DFT results

## Al4Te3SeAt4 in No. 1, at a pressure of 0.5 GPa
r²SCAN+D3(BJ) results
lowest ω_opt(Γ) (< 0 if imaginary): 24.72 1/cm

## InGa2AlP4 in I-4
DFT-PBEsol results
lowest ω_opt(Γ) (< 0 if imaginary): 91.36 1/cm

## In2Al2PAs3 in No. 156
DFT-HSE06 results
lowest ω_opt(Γ) (< 0 if imaginary): 43.93 1/cm

## InGaB2As4 in Amm2
DFT-HSE06 results
lowest ω_opt(Γ) (< 0 if imaginary): 53.26 1/cm